[DFT-LDA] MgCdZn2O4 (P3m1, No. 156): bulk modulus = 138 GPa